AuAg2PdIn [R3m], -2.4% biaxial strain parallel to (0001) by LDA → computed energy band gap 0.00 eV